With rSCAN, we obtain for a (001)-oriented rocksalt sodium fluoride surface (11.7 Å thick layer) (remark: doubtful: it includes the strain energy of another functional's geometry) a γ$_{surf}$ of 0.39 J m⁻². Calculations on a (100) slab of lautite (CuAsS) (5.7 Å thick layer) with PET-OMAD-S (machine-learned potential) yield a γ$_{surf}$ of 0.43 J m⁻². Calculations on a (110)-oriented CsKS surface in F$\bar{4}$3m (5.5 Å thick layer) with PET-OMAD-S (machine-learned potential) yield a γ$_{surf}$ of 0.17 J m⁻². With MACE-MPA-0 (machine-learned potential), we obtain for the (100) surface of LaFeSi in P4/nmm (8.1 Å film) a γ$_{surf}$ of 1.16 J m⁻². Calculations on a (11$\bar{2}$0)-oriented InAlN$_2$ surface in R3m (6.7 Å thick layer) with PBEsol+D3 (remark: doubtful: it includes the strain energy of another functional's geometry) yield a γ$_{surf}$ of 1.83 J m⁻². With DFT (LDA), we obtain for a (11$\bar{2}$0)-oriented CoAgAs$_2$ surface in P$\bar{3}$m1 (5.7 Å thick layer) (remark: doubtful: it includes the strain energy of another functional's geometry) a γ$_{surf}$ of 1.23 J m⁻². With revPBE, we obtain for a (010)-oriented TiIrO$_4$ surface in Cmmm (12.9 Å thick layer) (remark: doubtful: it includes the strain energy of another functional's geometry) a γ$_{surf}$ of 0.66 J m⁻². Calculations on the (11-20) surface of In5P2AsSb2 in R3m (4.4 Å film) with MACE-MPA-0 (machine-learned potential) yield a γ$_{surf}$ of 0.35 J m⁻². Calculations on a (11$\bar{2}$0)-oriented Nb$_2$CN surface in R$\bar{3}$m (7.9 Å thick layer) with DFT (r2SCAN) yield a γ$_{surf}$ of 2.85 J m⁻². Calculations on a (110)-oriented LiRuIn$_2$ surface in Fm$\bar{3}$m (9.1 Å thick layer) with DFT (r2SCAN) (remark: doubtful: it includes the strain energy of another functional's geometry) yield a γ$_{surf}$ of 0.98 J m⁻². Calculations on a (11$\bar{2}$0)-oriented Zr$_2$CN surface in R$\bar{3}$m (9.9 Å thick layer) with rVV10 (remark: doubtful: it includes the strain energy of another functional's geometry) yield a γ$_{surf}$ of 3.22 J m⁻². Calculations on a (110)-oriented TiVSi$_4$ surface in F222 (8.1 Å thick layer) with DFT-PBE yield a γ$_{surf}$ of 2.32 J m⁻². Calculations on a (11$\bar{2}$0)-oriented AlBNAs surface in R3m (6.5 Å thick layer) with PET-OMAD-S (machine-learned potential) yield a γ$_{surf}$ of 1.19 J m⁻². Calculations on a (10$\bar{1}$1)-oriented BaMg$_2$Sb$_2$ surface in P$\bar{3}$m1 (7.4 Å thick layer) with DFT-PBE yield a γ$_{surf}$ of 0.63 J m⁻². Calculations on a (100)-oriented niobium monophosphide surface in I4$_1$md (10.0 Å thick layer) with PET-OMat-S+D3(BJ) (machine-learned potential) yield a γ$_{surf}$ of 3.34 J m⁻². Calculations on a (010)-oriented brookite titanium(IV) oxide surface (13.8 Å thick layer) with DFT (r2SCAN) (remark: doubtful: it includes the strain energy of another functional's geometry) yield a γ$_{surf}$ of 1.20 J m⁻². Measurements on TiO2 (brookite, Pbca) find a mean surface energy of 1 J/m² (calorimetry). With DFT (LDA), we obtain for a (0001)-oriented hexagonal tantalum disilicide surface (8.7 Å thick layer) a γ$_{surf}$ of 2.68 J m⁻². With DFT-PBEsol, we obtain for a (100)-oriented Cd$_2$Hg$_3$Se$_2$Te$_3$ surface in Imm2 (9.0 Å thick layer) a γ$_{surf}$ of 0.21 J m⁻². Calculations on a (10$\bar{1}$0)-oriented MnPdTe$_2$ surface in P$\bar{3}$m1 (14.3 Å thick layer) with DFT-PBEsol yield a γ$_{surf}$ of 0.55 J m⁻². Calculations on a (010)-oriented dicalcium lead tetraoxide surface in Pbam (4.9 Å thick layer) with DFT (r2SCAN) yield a γ$_{surf}$ of 1.28 J m⁻². With SevenNet-0 (machine-learned potential), we obtain for a (010)-oriented Fe$_3$CoNi$_2$ surface in C2/m (7.2 Å thick layer) a γ$_{surf}$ of 1.98 J m⁻². With WC, we obtain for a (111)-oriented aluminium surface (11.7 Å thick layer) (remark: doubtful: it includes the strain energy of another functional's geometry) a γ$_{surf}$ of 0.93 J m⁻². In the lab, Al (Fm-3m) shows a mean surface energy of 0.98 J/m². With DFT (r2SCAN), we obtain for a (100)-oriented ThCr2Si2-type LaPd$_2$As$_2$ surface (6.5 Å thick layer) (remark: doubtful: it includes the strain energy of another functional's geometry) a γ$_{surf}$ of 1.15 J m⁻². With AM05, we obtain for the (110) surface of quaternary Heusler VFeCoAl in F-43m (8.0 Å film) (remark: doubtful: it includes the strain energy of another functional's geometry) a γ$_{surf}$ of 2.72 J m⁻².